Simulation summary

AgPd3Hf2 in P4mm, no. 99 by r²SCAN+SOC => density of states within about 0.4 eV of the Fermi level 0.379 states/eV per atom